Calculated properties

* amorphous Ga-Zn oxide (Ga:Zn = 5:1), Ga atom (with a share of the trapped electrons; neighbours O at 1.86, 1.91 and 1.92 Å; nearest metal Ga at 2.49 Å; 1.53 Å from the defect) at an O vacancy (charge 0; the missing O was bonded to 3 Ga; nearest metals Ga at 1.5 Å, Ga at 1.5 Å, Ga at 2.4 Å, Ga at 2.9 Å and Ga at 3.3 Å): r²SCAN (remark: a learned potential made the glass) gain of s electrons in the atom's sphere (relative to the same atom without the defect) 0.08
* hydroxylated anatase TiO2(001), with 4.7 terminal OH per nm², C atom (in C6H15O3Ti; bonded to 2 H, O and C; one of 3 alike) of the adsorbed product of the step O-H* + Ti(OEt)4 → O-Ti(OEt)3* + EtOH, coverage 0.78 per nm²: r2SCAN on r2SCAN+rVV10 geometries (remark: the real surface's full reconstruction is left out; the product may have lower forms) Bader charge of C (ground state) 0.52 e, Bader charge of C (with the core hole, counting its charge) -0.52 e, adsorbate's gain of Bader electrons with the core hole (which overstates the charge transfer) 0.17, range of the initial-state C 1s shifts over the like atoms (highest less lowest) 0.27 eV
* α-cristobalite SiO2(101) with 4.9 single silanols per nm², band of the symmetric C-H stretch of CH3 bonded to Hf (one mode per cell) at the reacting site after the step O-H* + Hf(MeCp)2Me(OMe) → O-Hf(MeCp)Me(OMe)* + MeCpH, 1.6 nm² cell: rev-vdW-DF2 (remark: the product may have lower forms) mean length of the stretching bonds 1.105 Å
* Al_Si–H complex near the interface between SiO$_{2}$ and the polar faces of 4H-SiC, in the 4H-SiC, 3.2 Å away from interface 1 with SiO$_{2}$, Si face (0001): r²SCAN (remark: one site in one model; not checked against measurements) passivation reaction energy (negative if exothermic) exchanging atoms with H2 molecules (Fermi level at mid-gap of 4H-SiC) 0.90 eV